First-principles data

When calcium at the gallium position in GaInO4Zn [R3m] is calculated with r²SCAN with HSE06 band edges + a polaron self-interaction correction (remark: such peaks were too low in GaN; this method missed its lab check on levels), the emission peak energy for radiative electron capture in charge state 0 is 1.35 eV.
When palladium at the tin position in cassiterite (O2Sn) is calculated with r²SCAN with HSE06 band edges (remark: such peaks were too low in GaN), the emission peak energy for radiative electron capture in charge state +1 is 1.63 eV.
When Ru on Si's site in Si2ON2 [Cmc21] is calculated with r²SCAN with HSE06 band edges (remark: such peaks were too low in GaN), the luminescence peak if a centre of charge -1 captures a hole radiatively is 2.62 eV.
When a cobalt interstitial in t-O2Zr is calculated with r²SCAN with HSE06 band edges (remark: a lower state may be missing; such peaks were too low in GaN), the luminescence peak if a centre of charge +1 captures a hole radiatively is 2.21 eV.